compound, system, functional, remark, transition-state energy relative to the adsorbed reactant [eV]
reaction Ru(hfac)2* → Ru(hfac)* + hfac* on Ru(0001), hfac: hexafluoroacetylacetonate, RPBE//rev-vdW-DF2, -, 0.78
*Mo(OH) → *Mo + *OH on Mo(321), -, r2SCAN+rVV10//rev-vdW-DF2, the same calculation in rev-vdW-DF2 missed its lab check, 0.52